crystal & space group & system & method & remark & result \\
\hline
β-Si3N4 & P63/m & Ge on Si's site next to interstitial H, charge -1, Cs symmetry, atom: the defect's H, with 1 N as neighbours & r2SCAN & - & on-site force constant along the stiffest axis (all other atoms fixed) 43.5 eV/Å²; middle eigenvalue of the on-site force-constant matrix with all other atoms held fixed 4.11 eV/Å²; self-force constant along the softest principal axis with the rest of the lattice frozen 0.84 eV/Å²; harmonic ZPE(H) − ZPE(D) 87 meV \\
parallel bilayer BN on the sliding pathway with initial state Ab Bc and final state Ab Ca & - & strain: +4% biaxial, stacking order: bottom → top, anions: uppercase & rev-vdW-DF2 & not checked against measurements; sensitive to the choice of valence shells & interlayer E$_{bind}$ 19.25 meV/Å²; E$_{barrier}$ for interlayer sliding 4.99 meV per unit cell; area-normalised energy barrier to interlayer sliding 0.846 meV/Å²; maximum shear stress along the interlayer sliding path 280 MPa \\
isolated neutral Re–Pt diatomic system & - & lowest state identified, atoms colliding head-on, vs. initial relative kinetic energy & scalar-relativistic Hartree-Fock & not checked against measurements; lacks spin-orbit coupling, which matters here & r$_{min}$(E = 1 eV) 2.122 Å; r$_{min}$(E = 3 eV) 1.968 Å; r$_{min}$(E = 10 eV) 1.742 Å; r$_{min}$(E = 30 eV) 1.500 Å; r$_{min}$(E = 100 eV) 1.234 Å; r$_{min}$(E = 300 eV) 1.005 Å \\
cubic ZnO (100) slab model (rock salt, Fm-3m, 6 cation layers, no substrate) & - & clean slab & r2SCAN+rVV10 & not checked against measurements & surface energy σ (mean of both faces) 1.08 J/m^2; E − E$_{bulk}$(wurtzite, P63mc) 352.5 meV per cation; energy of the crystal that it was cut from relative to the bulk wurtzite (P63mc) phase 148.0 meV per cation; absolute vacuum-level difference between the two surfaces 0.01 eV \\
underdense amorphous InGaZnO$_{4}$ of density 4.75 g/cm³ & - & Ga atom (bonded to 4 O; 3.14 Å from the defect) at interstitial H (charge -1; as a hydroxyl; nearest metals In at 2.6 Å, Zn at 2.7 Å, In at 2.7 Å, Ga at 3.0 Å and Ga at 3.1 Å) & LAK on r2SCAN geometries & such values missed their lab check; a learned potential made the glass; metals trap two of the electrons, and in HSE06 such forms are almost never as stable as charge +1 & NQCC C_Q for Ga-71 28.1 MHz \\
magnesium replacing aluminum paired with oxygen replacing nitrogen at the 180-degree domain wall on (10$\bar{1}$0) in wurtzite AlN & - & inversion boundary IDB* with zigzag structure, defect charge state 0, located at (0.333, 0.667, 0) and (-0.333, 0.333, 0) of the paraelectric parent cell, periodic wall area 93 Å² per defect, wall moved without bending & r2SCAN+rVV10 & not checked against measurements & overall migration barrier of the domain wall past the defect in the easier direction 3.317 eV; overall energy barrier for the domain wall to pass the defect, harder direction 3.339 eV; pristine-wall migration barrier for the same area of wall 3.109 eV \\
corundum (Al$_{2}$O$_{3}$) & - & Li dopant on an Al site, charge -2, defect conc. 1E20 cm-3, w/o free-carrier scattering & HSE06 (partly with r2SCAN force constants) + T-matrix and Boltzmann transport & the same calculation in r2SCAN missed its lab check on dopants that give free carriers; the defect's scattering is probably a little low & κ$_{lat}$ perpendicular to c at 300 K 32.9 W/m-K; phonon thermal conductivity parallel to the c-axis at T = 300 K 34.6 W/m-K \\
Ni(CH3N(CH3)CHCH(CH3)O)(dmap) adsorbed on Si-terminated NiSi2(111) & - & dmap: 1-dimethylamino-2-propoxide & RPBE//rev-vdW-DF2 & the same calculation in rev-vdW-DF2 missed its lab check & ΔE$_{form}$, energy zero set by solid Ni and CH$_{4}$, H$_{2}$O, NH$_{3}$ and H$_{2}$ gases 11.94 eV \\
Nb & - & substitutional Ru & PBEsol & this method makes the host too soft in shear; a doubtful electronic state; this method missed its lab check & change in defect formation energy at -1.5% volumetric strain under hydrostatic deformation -90 meV; change in defect formation energy at +1.5% volumetric strain under hydrostatic deformation 88 meV; ΔE$_{f}$ at -2% biaxial strain in the (110) plane -51 meV; ΔE$_{f}$ at +2% biaxial strain in the (110) plane 73 meV; strain-induced shift in formation energy, uniaxial stress along [100], ε = -1% -19 meV; strain-induced shift in formation energy, uniaxial stress along [100], ε = +1% 18 meV \\
polar orthorhombic (Pca21) Hf$_{0.5}$Zr$_{0.5}$O$_{2}$ with Y on 6.25% of the cation sites and Ta on 6.25% of the cation sites & - & Hf$_{14}$Zr$_{14}$Y$_{2}$Ta$_{2}$O$_{64}$ SQS (one configuration), (001) film, in-plane strain -2% biaxial, single domain, long axis labelled 1, polarization axis labelled 3 with its sense taken from the fluorite parent & r2SCAN+rVV10 & not checked against measurements & piezoelectric charge constant d$_{33}$,f of a clamped film, perpendicular to the film plane -2.28 pm/V \\
Cu & Fm$\bar{3}$m & pair of Al atoms, each substituting for Cu,, supercell, N$_{sites}$ = 108 & PBEsol on rescaled r2SCAN geometries & the same calculation in r2SCAN missed its lab check on indium's pairs in Cu and Ag; may not be converged with the k-mesh & maximum binding energy among the configurations examined (attraction positive) 0.009 eV \\
O$_{3}$(a) → O$_{2}$(a) + O(a) on the Ir(111) surface with a preadsorbed oxygen density of 9.7 atoms/nm² & - & supercell area of 1.03 nm² & RPBE//rev-vdW-DF2 & the layer rearranges into a higher form than its reference, and a lower one may exist; the search may have missed a lower arrangement of the layer; the barrier may be too low, as DFT didn't follow the whole path & reverse activation energy relative to the separately adsorbed products 0.83 eV; transition-state energy relative to the gas-phase reactant -0.57 eV \\